DFT results

zinc-blende SiGe (F-43m), Cu on Si's site, an ordered alloy, charge 0, spin 1/2, about Cs symmetry, nucleus: Ge with 4 Si at 2.40 to 2.41 Å, 3.95 Å from the atom with the most spin by HSE (remark: not the lowest state that a search found; not HSE06's ground state; probably depends on the cell's size; a mean over unlike nuclei or directions; sensitive to the k-mesh; rough, as it's sensitive to the k-mesh; the isotropic part lacks core polarization) -> isotropic hyperfine coupling A_iso of the ⁷³Ge nucleus -6.00 MHz, ⁷³Ge axial hyperfine parameter b (defined by A∥ = a + 2b) -2.08 MHz
Ge (germanium), V_Ge defect, at the measured lattice, charge -3, spin 1/2, about C1 symmetry, nucleus: Ge with 4 Ge at 2.45 to 2.48 Å, 7.53 Å from the atom with the most spin by DD-PBE0 on HSE06 geometries (remark: probably depends on the cell's size; sensitive to the k-mesh; the isotropic part lacks core polarization) -> isotropic hyperfine coupling A_iso of the ⁷³Ge nucleus -6.45 MHz, ⁷³Ge axial hyperfine parameter b (defined by A∥ = a + 2b) -1.70 MHz